Simulation summary

r²SCAN+rVV10 gives a freestanding (010)-oriented antipolar Pbca Hf0.5Zr0.5O2 thin film with a thickness of 6 cation layers (indices based on a 10.0 × 5.2 × 5.1 Å unit cell, alternating Hf/Zr layers, 2 substitution(s) of 2 F for one O per 51 Å² on each side) (remark: not checked against measurements) a surface stress along the cell's 5.06 Å edge (positive if tensile) of -0.37 N/m, a surface stress perpendicular to the cell's 5.06 Å edge (positive if tensile) of -0.32 N/m and a magnitude of the shear surface stress along the cell's 5.06 Å edge of 0.00 N/m.